Computed values

orthorhombic Ag2MgSe4Te (#74) was studied in r2SCAN, where its volume equals 22.4 Å³/atom.